Calculated properties

kesterite Ag2ZnGeS4 (space group I-4), Al on Zn's site by HSE06 (remark: further charges may be stable) -> transition level above valence band (+1/0) 2.13 eV, transition level below conduction band (+1/0) 0.03 eV
wurtzite ZnO (space group P63mc), N on O's site next to interstitial Li by r2SCAN (remark: N_O–Li_i(+4) may not be converged) -> transition level above valence band (+4/+1) -0.91 eV
Se₂S (space group No. 5), sulfur-site vacancy (VS) by HSE06 (remark: From another starting structure this defect rearranged the whole cell, so a lower form exists, its energies are upper limits, and its levels may be wrong) -> transition level above valence band (+1/0) 0.44 eV, transition level below conduction band (+1/0) 1.61 eV, transition level above valence band (0/-1) 0.91 eV, transition level below conduction band (0/-1) 1.13 eV, transition level above valence band (-1/-2) 1.54 eV, transition level below conduction band (-1/-2) 0.51 eV
In(SeO3)(OH) (space group P-1), interstitial H by HSE06 -> transition level above valence band (+1/0) 3.25 eV, transition level below conduction band (+1/0) 1.91 eV, transition level above valence band (0/-1) 3.26 eV, transition level below conduction band (0/-1) 1.90 eV
Cu2O3 (space group Fdd2), Cu vacancy by HSE06 (remark: further charges may be stable) -> transition level above valence band (+2/+1) 0.51 eV, transition level below conduction band (+2/+1) 1.03 eV
BaCuSi₂P₃ (space group No. 11), oxygen on the phosphorus site (OP), Wyckoff position 4f (0.38, 0.55, 0.25) by HSE06 -> transition level above valence band (+1/-1) 0.84 eV, transition level below conduction band (+1/-1) 0.29 eV
MgCd2ZnTe4 (space group I-4), Al on Zn's site by r2SCAN+rVV10 with HSE06 band edges -> transition level above valence band (+1/0) 2.12 eV, transition level below conduction band (+1/0) 0.02 eV
Ba₂AsSe₃Br (space group No. 62), hydrogen in an interstitial position (Hᵢ) by r2SCAN+rVV10 with HSE06 band edges -> transition level above valence band (+1/0) 1.24 eV, transition level below conduction band (+1/0) 1.35 eV, transition level above valence band (0/-1) 1.34 eV, transition level below conduction band (0/-1) 1.26 eV
ordered ZnSiAs₀.₅P₁.₅ (space group No. 5), niobium on the silicon site (NbSi) by r2SCAN with HSE06 band edges -> transition level above valence band (+1/0) 0.68 eV, transition level below conduction band (+1/0) 1.21 eV, transition level above valence band (0/-1) 1.45 eV, transition level below conduction band (0/-1) 0.45 eV
ordered CaHf₀.₅Zr₀.₅O₃ (space group No. 14), oxygen-site vacancy (VO), on the 4e position, fractional coordinates 0.35, 0.04, 0.25 by r2SCAN with HSE06 band edges (remark: further charges may be stable) -> transition level above valence band (+2/+1) 3.57 eV, transition level below conduction band (+2/+1) 2.28 eV, transition level above valence band (+1/0) 4.52 eV, transition level below conduction band (+1/0) 1.33 eV
Bi6MgO8(SO4)2 (space group C2), Fe on Mg's site by r2SCAN with HSE06 band edges -> transition level above valence band (+2/+1) 0.67 eV, transition level below conduction band (+2/+1) 3.63 eV, transition level above valence band (+1/0) 2.43 eV, transition level below conduction band (+1/0) 1.87 eV
CdInPS (space group No. 160), oxygen on the phosphorus site (OP) by r2SCAN+rVV10 with HSE06 band edges -> transition level above valence band (+1/0) 1.37 eV, transition level below conduction band (+1/0) 0.20 eV
ZnAlON (space group No. 26), aluminum-on-zinc antisite defect (AlZn) by r2SCAN with HSE06 band edges -> transition level above valence band (+1/0) 3.40 eV, transition level below conduction band (+1/0) 0.05 eV
wurtzite GaN (space group P63mc), Li on Ga's site next to a vacancy of N by r2SCAN -> transition level above valence band (+1/-1) 0.69 eV
Ca₂AgBiS₄ (space group No. 42), hydrogen in an interstitial position (Hᵢ) by r2SCAN with HSE06 band edges -> transition level above valence band (+1/0) 1.31 eV, transition level below conduction band (+1/0) 0.00 eV
2H-aluminum nitride, nitrogen-site vacancy (VN) by HSE06 (remark: at or just beyond a band edge in HSE06) -> transition level above valence band (-2/-3) 5.86 eV, transition level below conduction band (-2/-3) -0.26 eV